O migration in bulk fcc Cu
functional: PBEsol
remark: the same calculation in r2SCAN missed its lab check
excess energy of O on a substitutional site over the most favorable O configuration there: 0.25 eV
energy of the O interstitial relative to the lowest-energy O configuration there: 0.00 eV